{"formula": "monoclinic S4 W1", "sg": "#4", "xc": "r2SCAN+rVV10", "volume [A^3/atom]": 22.1}